First-principles data

Q: What does ωB97X-D3(BJ) give for the gas-phase insertion MoCp2Cl2 + SiH2 → Mo(SiH2Cl)Cp2Cl?
A: The Hirshfeld charge on the Mo in the product is 0.38 e and the Hirshfeld charge on the Si in the product is 0.13 e.